Simulation summary

According to DFT-r2SCAN, ordered Ge<sub>1.5</sub>SnSi<sub>0.5</sub>N<sub>4</sub> in Pm, No. 6 has a conduction-band effective mass of 0.24 mₑ.